## monoclinic Rb2Lu2Ti3O10 (P21/c)
DFT (r2SCAN) results
magnetization M: 0.00 μ_B/atom

## orthorhombic Sr4GeTe2 (Pbam)
hybrid DFT (HSE06) results
theoretical band gap: 1.06 eV

## orthorhombic CsMgBi (Cmcm)
DFT (r2SCAN) results
atomic volume: 40.6 Å³/atom

## orthorhombic Gd2O3 (Cmce)
DFT (r2SCAN) results
magnetization M: 0.00 μ_B/atom